First-principles data

| Crystal | System | Method | Remark | Result |
|---|---|---|---|---|
| OH adsorbed on the clean m-ZrO2(-111) surface | molecular adsorbate, areal density 0.75 nm⁻² | r2SCAN+rVV10 | - | Q_Bader(adsorbate), net -0.70 e; adsorption-induced vacuum level shift -0.05 eV; unsigned net spin moment of the adsorbate by Hirshfeld population analysis 0.00 μB |
| SiMe3(NEt2) adsorbed on Si(100)-(2×1), with one Cl on each dimer atom | molecular adsorbate, areal density 0.85 nm⁻² | r2SCAN+rVV10 | the gap nearly closes, so it's sensitive to the cell and method | Q_Bader(adsorbate), net 0.02 e; adsorption-induced vacuum level shift -0.08 eV |
| Ru(cymene)(chd) adsorbed on Ru(0001) precovered with 10.1 H per nm² | 1.59 nm² cell, chd: 1,3-cyclohexadiene, cymene: p-cymene | rev-vdW-DF2 | the search may have missed a lower arrangement of the layer | adsorbate net charge from Bader charge analysis 0.00 e; adsorption-induced work function change -1.36 eV; upper end of the adsorbate's harmonic vibrational spectrum 3087 cm^-1 |
| SiHCl3 adsorbed on α-quartz SiO2(0001) with 9.7 geminal silanols per nm² | coverage 0.70 per nm², intact | r2SCAN+rVV10 | - | Q_Bader(adsorbate), net 0.01 e; adsorption-induced vacuum level shift -0.22 eV |